{"compound": "CuIr5Hf2", "space_group": "#123", "method": "DFT (PBE)", "mass density [g/cc]": 18.58, "energy above the convex hull of competing phases [meV per atom]": 12, "cohesion energy [eV per atom]": 7.31, "electronic density of states at the Fermi level N(EF) [per eV per atom]": 0.59}
{"compound": "La2TeI2", "space_group": "#164", "method": "vdW-DF-cx", "mass density [g/cc]": 5.79, "energy above the convex hull of competing phases [meV per atom]": 12, "electronic density of states at the Fermi level N(EF) [per eV per atom]": 0.58}
{"compound": "ULaBa2O6", "space_group": "#14", "method": "r2SCAN meta-GGA", "remark": "the magnetic order is undecided", "net magnetization [Bohr magnetons per atom]": 0.10}
{"compound": "CsI", "space_group": "P-6m2", "method": "HSE06 hybrid DFT", "net magnetization [Bohr magnetons per atom]": 0.00}
{"compound": "ordered RhPt2Ge0.5Si0.5", "space_group": "#8", "system": "spin-unpolarized", "method": "r2SCAN meta-GGA", "B0 [GPa]": 221}
{"compound": "GdKSiTe4", "space_group": "#4", "method": "r2SCAN+rVV10", "theoretical band gap [eV]": 1.43}
{"compound": "Co3Tl2Se4", "space_group": "#72", "method": "r2SCAN meta-GGA", "mass density [g/cc]": 6.88, "energy above the convex hull of competing phases [meV per atom]": 10, "cohesion energy [eV per atom]": 3.50}
{"compound": "silver hexafluoroarsenate", "space_group": "#225", "method": "HSE06 hybrid DFT", "theoretical band gap [eV]": 4.07}
{"compound": "L21 TiFe2Sb", "method": "r2SCAN meta-GGA", "atomic volume [A^3/atom]": 13.9}
{"compound": "TlAuLi2", "space_group": "#225", "method": "DFT (PBE)", "formation energy from the elements [eV per atom]": -0.39}
{"compound": "Ir3MgNp2", "space_group": "#194", "method": "r2SCAN meta-GGA", "formation energy from the elements [eV per atom]": -0.65}
{"compound": "Cd2CaAsP", "space_group": "#156", "method": "HSEsol", "net magnetization [Bohr magnetons per atom]": 0.00}